PBEsol predicts that a (11-20)-oriented surface of ZnMgO₂ [P3m1, No. 156] (film 8.2 angstroms in thickness) has a surface energy of 1.25 J/m².

PBE predicts that a (001)-oriented surface of face-centered cubic Au (film 6.2 angstroms in thickness) (remark: doubtful: it includes the strain energy of another functional's geometry) has a surface energy of 0.89 J/m². In experiments on Au (Fm-3m), the mean surface energy is 1.37 J/m² (in ultra high vacuum or helium).

r2SCAN predicts that a (100)-oriented surface of Nb₃TaN₄ [Imm2, No. 44] (film 4.4 angstroms in thickness) (remark: doubtful: it includes the strain energy of another functional's geometry) has a surface energy of 3.29 J/m².

PBEsol gives a (100)-oriented surface of CuAuZr₂Hf₂ [C2/m, No. 12] (film 16.9 angstroms in thickness) a surface energy of 2.51 J/m².

MACE-MPA-0 (machine-learned potential) gives a (10-10)-oriented surface of BaCP₂ [R-3m, No. 166] (film 6.0 angstroms in thickness) a surface energy of 0.06 J/m².

optB88-vdW predicts that the (010) surface of Al4PAs2Sb [Cm] (4.1 Å film) has a surface energy of 0.68 J/m².

LDA predicts that the (010) surface of Cd3HgTe4 [Cm] (4.6 Å film) (remark: doubtful: it includes the strain energy of another functional's geometry) has a surface energy of 0.26 J/m².

r2SCAN gives a (010)-oriented surface of NbTaO₅ [P2₁/m, No. 11] (film 5.7 angstroms in thickness) (remark: doubtful: it includes the strain energy of another functional's geometry) a surface energy of 0.77 J/m².

WC gives a (110)-oriented surface of Ru₂GeSi [P4/mmm, No. 123] (film 4.2 angstroms in thickness) (remark: doubtful: it includes the strain energy of another functional's geometry) a surface energy of 1.83 J/m².

r2SCAN gives the (11-20) surface of rhombohedral BiAlO3 [R3c] (8.0 Å film) (remark: doubtful: it includes the strain energy of another functional's geometry) a surface energy of 1.34 J/m².

PBE gives a (100)-oriented surface of NiPtGeSi [Pmn2₁, No. 31] (film 7.1 angstroms in thickness) a surface energy of 1.40 J/m².

PET-OMat-S (machine-learned potential) predicts that a (110)-oriented surface of Pb₃S₂Se [I4/mmm, No. 139] (film 9.0 angstroms in thickness) has a surface energy of 0.22 J/m².

PBEsol predicts that the (110) surface of η-AuSn4 [Ccce] (8.7 Å film) (remark: doubtful: it includes the strain energy of another functional's geometry) has a surface energy of 0.53 J/m².

SCC-DFTB (tight binding) gives a (001)-oriented surface of Ag [Fm-3m, No. 225] (film 16.0 angstroms in thickness) a surface energy of 1.22 J/m². Experimentally, Ag (Fm-3m) has a mean surface energy of 1.14 J/m² (crystal-vapour).

PBEsol gives a (110)-oriented surface of β-Y₂Si₂O₇ [C2/m, No. 12] (film 16.3 angstroms in thickness) (remark: doubtful: it includes the strain energy of another functional's geometry) a surface energy of 1.05 J/m².

r2SCAN predicts that the (110) surface of zircon-type YAsO4 [I41/amd] (10.0 Å film) has a surface energy of 0.99 J/m².